Simulation summary

CaBe2P2 (P-3m1) by r2SCAN → net magnetic moment μ 0.0 μB per atom
triclinic Ge3MoSe6 (P1) by r2SCAN+rVV10 → net magnetic moment μ 0.0 μB per atom